DFT results

| crystal | space group | case | functional | total spin population on the Hf atoms [electrons] | total spin population on the O atoms [electrons] | total spin population on the Sn atoms [electrons] | total spin population on the Ti atoms [electrons] |
|---|---|---|---|---|---|---|---|
| monoclinic HfO₂ | P2₁/c | Sn_{Hf}–Ti_{Hf}, q = -1, S = 1/2, approximately C1 symmetry | PBEsol on HSE06 geometries | 0.06 | 0.13 | 0.03 | 0.79 |